Calculated properties

rhombohedral LuCuO2(11-20) surface (R-3m, No. 166), film 5.1 angstroms in thickness by r2SCAN+rVV10 -> E_vac − E_VBM 3.76 eV
GaAl2AsSb2 (I-4m2), (100) surface, 4.2 Å film by DFT (PBEsol) -> E_vac − E_VBM 5.02 eV
tetragonal Li2BaGeO4(100) surface (I-42m, No. 121), film 13.4 angstroms in thickness by r2SCAN meta-GGA -> E_vac − E_VBM 6.05 eV
LiSrAs (Pnma), (010) surface, 4.5 Å film by HSE06 hybrid DFT -> E_vac − E_VBM 3.24 eV
Mo3S5Te, neutral S vacancy (site 4 of 5) in a sheet, 27-site supercell by HSEsol (remark: doubtful) -> E_vac − E_VBM 5.69 eV
LiGaSi2O6 clinopyroxene(001) surface (C2/c, No. 15), film 7.4 angstroms in thickness by r2SCAN meta-GGA -> E_vac − E_VBM 6.51 eV
CrPd2O6, neutral O vacancy (next to 1 Cr and 2 Pd) in a sheet, 27-site supercell by HSE06 hybrid DFT -> E_vac − E_VBM 8.47 eV
orthorhombic LiCNS(010) surface (Pnma, No. 62), film 7.3 angstroms in thickness by r2SCAN meta-GGA (remark: doubtful: the cells may differ in a second way, such as a distortion that only some of them made, so their differences needn't come from the stated change) -> E_vac − E_VBM 6.62 eV
tetragonal Al2CS(110) surface (I-42d, No. 122), film 10.6 angstroms in thickness by DFT (PBEsol) -> E_vac − E_VBM 5.27 eV
cubic PdTl2Cl6(110) surface (Fm-3m, No. 225), film 13.7 angstroms in thickness by DFT (PBEsol) -> E_vac − E_VBM 7.06 eV
tetragonal Fr2RbNbTe4(100) surface (I-42m, No. 121), film 9.2 angstroms in thickness by DFT (PBEsol) (remark: doubtful: the cells may differ in a second way, such as a distortion that only some of them made, so their differences needn't come from the stated change) -> E_vac − E_VBM 4.82 eV
monoclinic Y2ScIn3Se6(010) surface (C2/m, No. 12), film 18.0 angstroms in thickness by DFT-LDA -> E_vac − E_VBM 3.99 eV
Pt3Se4Te2, sheet by DFT (PBEsol) (remark: doubtful) -> E_vac − E_VBM 5.03 eV
SrNiH6 (R-3m), (11-20) surface, 9.3 Å film by BEEF-vdW -> E_vac − E_VBM 5.96 eV
W2Se3Te, sheet by mBEEF (remark: doubtful) -> E_vac − E_VBM 5.35 eV
KLi2LuSb2 (P-3m1), (11-20) surface, 11.5 Å film by DFT-LDA -> E_vac − E_VBM 3.78 eV
Ba3GeO (Pnma), (001) surface, 7.4 Å film by HSE06 hybrid DFT -> E_vac − E_VBM 1.81 eV
MgCdZn2Te4 (P3m1), (11-20) surface, 8.8 Å film by HSE06 hybrid DFT -> E_vac − E_VBM 6.06 eV
hexagonal BaFe2H6(10-11) surface (P6/mmm, No. 191), film 6.2 angstroms in thickness by r2SCAN+rVV10 -> E_vac − E_VBM 3.42 eV
Cs3AuGe4 (Pmmn), (100) surface, 14.2 Å film by r2SCAN meta-GGA -> E_vac − E_VBM 2.55 eV
SrCaMgAsSb (Cmc21), (100) surface, 6.7 Å film by DFT (PBEsol) -> E_vac − E_VBM 3.75 eV
tetragonal Ba2TiSe4(100) surface (I4/mmm, No. 139), film 12.3 angstroms in thickness by DFT (PBEsol) (remark: doubtful: the cell's symmetry or starting geometry may have kept it from a lower structure) -> E_vac − E_VBM 4.32 eV
Sb2S3, neutral antisite Sb on the S sublattice (2-fold site) in a sheet, 30-site supercell by DFT (PBEsol) (remark: doubtful) -> E_vac − E_VBM 4.96 eV
rhombohedral Mg2Cd2S3Te(11-20) surface (R3m, No. 160), film 8.4 angstroms in thickness by r2SCAN meta-GGA -> E_vac − E_VBM 5.98 eV